First-principles data

Task: estimate the r²SCAN result for HfMoC in P3m1.
Answer: volume 14.1 Å³/atom